First-principles data

hydroxylated monoclinic ZrO2(-111) surface (4.5 bridging OH/nm²), surface Zr atom (bonded to 6 O, and to Cl of the adsorbate; 1.5 Å below the adsorbate-free surface's top heavy atom) beside reacted SiMe3Cl (split into C3H9Si (on O) and Cl (on Zr)), adsorbed at a surface density of 0.75 × 10¹⁴ per cm² | PBEsol ΔSCF on r2SCAN+rVV10 geometries (remark: its lab check passed, but had no case like this; its calibration, in a metal, may not carry over; other products may be lower; less sure for a transition metal in a compound) | EB(Zr 3d5/2) (adsorbate-free surface E_vac = 0, calibrated to one experimental line) 185.53 eV